Calculated properties

MgZnO$_{2}$ (space group R3m), pressure: 10 GPa | DFT-r2SCAN (remark: doubtful: two programs disagree under PBEsol) | κ$_{l}$,avg (300 K, no isotope scattering) 53.40 W/m-K
SiGeC$_{2}$ (space group P$\bar{4}$m2) | DFT-r2SCAN (remark: doubtful: two programs disagree under PBEsol) | κ$_{l}$,avg (300 K, no isotope scattering) 364.3 W/m-K